tantalum niobium telluride (TaNbTe4) (P3m1, #156), m/n superlattice, m = 2, n = 2 by rev-vdW-DF2 (remark: doubtful: it includes the strain energy of another functional's geometry) -> formation energy -0.34 eV/atom
Zr4SeS (C2/m, #12) by optPBE-vdW (remark: doubtful: it includes the strain energy of another functional's geometry) -> formation energy -1.01 eV/atom
LiCoIrSi (F-43m), 1 + 1 superlattice by RPA@r2SCAN -> formation energy -0.48 eV/atom
yttrium lutetium lanthanum oxide (YLuLa6O2) (P4/mmm, #123), m/n superlattice, m = 1, n = 1 by PBEsol -> formation energy -1.18 eV/atom
Mg-Pd-Pt-Cu compound Mg4PdPtCu6 (R-3m, #166), m/n superlattice, m = 2, n = 2 by vdW-DF2 (remark: doubtful: it includes the strain energy of another functional's geometry) -> formation energy -0.31 eV/atom
NaAgCdSeS (P3m1, #156), m/n superlattice, m = 1, n = 1 by AM05 -> formation energy -0.59 eV/atom
Zn2VSe4 (I-4) by PBEsol -> formation energy -0.48 eV/atom
TaTiSi (P4/mbm), 1 + 1 superlattice by r²SCAN -> formation energy -0.70 eV/atom
cubic perovskite SrSiO3 by LDA -> formation energy -3.18 eV/atom [lab value: SrSiO3 (C2/c): formation enthalpy = -390.4 kcal/mol (298 K)]
Ti2AlInN (P2/c), 2 + 2 superlattice by r²SCAN -> formation energy -0.94 eV/atom
strontium iron ruthenium oxide (Sr2FeRuO6) (Fm-3m, #225) by OFR2 (remark: doubtful: it includes the strain energy of another functional's geometry) -> formation energy -2.01 eV/atom
NbVC2 (Pmmn), 4 + 4 superlattice by PBEsol -> formation energy -0.53 eV/atom
Hf2Zr2C2SeS (P-6m2), 1 + 1 superlattice by N12 -> formation energy -1.31 eV/atom
V-Pd-Ir-Pt compound VPdIr2Pt2 (Cm, #8), m/n superlattice, m = 2, n = 2 by LDA (remark: doubtful: it includes the strain energy of another functional's geometry) -> formation energy -0.21 eV/atom
K2Na2PoTe (P4mm, #99), m/n superlattice, m = 1, n = 1 by r2SCAN-L -> formation energy -1.09 eV/atom
delafossite CuCoO2 by PBEsol -> formation energy -0.96 eV/atom
Re2S2SeTe (P3m1, #156) by rev-vdW-DF2 -> formation energy -0.16 eV/atom
BaSe2Te (P-421m) by HSE06 -> formation energy -1.20 eV/atom
BaPtGaSnGe (Aem2, #39), m/n superlattice, m = 1, n = 1 by MACE-MPA-0 (machine-learned potential) -> formation energy -0.67 eV/atom
Ba2CaMgCd2Sb2As2 (Cm, #8) by PBEsol+D3 (remark: doubtful: it includes the strain energy of another functional's geometry) -> formation energy -0.79 eV/atom
AgCuGa2Se2Te2 (C2, #5) by r²SCAN -> formation energy -0.43 eV/atom
niobium molybdenum arsenide (NbMoAs2) (Imm2, #44), m/n superlattice, m = 1, n = 1 by HSE06 -> formation energy -0.57 eV/atom
GeScBiS2Te2 (Imm2, #44), m/n superlattice, m = 3, n = 3 by PBEsol -> formation energy -0.57 eV/atom
Cu2SnSTe2 (Imm2, #44) by PBEsol -> formation energy -0.17 eV/atom